compound; space group; system; method; remark; result
monoclinic Au₇Ag₅; C2/m; (010) face, 13.0 Å thick film; PBEsol; -; mean density of states in a window of roughly ±0.2 eV centred on EF 0.265 states/eV per atom
triclinic In₄GaBAs₆; P1; neutral missing As atom (site 5 of 6), 36 atoms per supercell; r2SCAN; doubtful: the result may have an error that comes from the set-up or the analysis; mean outward NN displacement Δr around the defect 0.737 angstrom
rhombohedral ZnIn₂SnO₆; R3; neutral Sn self-interstitial, 40-atom supercell, referenced to the pure elements; PBEsol; -; energy of formation 5.35 eV
tetragonal V₈Ni; I4/mmm; (100) face, 8.7 Å thick film; MACE-MPA-0 (machine-learned potential); -; surface energy σ 2.89 J m⁻²